Within r2SCAN meta-GGA, N-decorated O vacancy near the interface of amorphous Al2O3 on amorphous In3GaZn2O8 (a-Al2O3 side of interface 2, d = 0.4 Å) (remark: one site in one model; a metastable level in HSE06; the defect moves or rebonds away from this site; includes a wider rearrangement of the stack; the same calculation in HSE06 missed its lab check) is found to have an E(+4/+3) − EV, with EV of amorphous In3GaZn2O8 of 1.01 eV and an E(+3/+2) − EV, with EV of amorphous In3GaZn2O8 of 0.31 eV.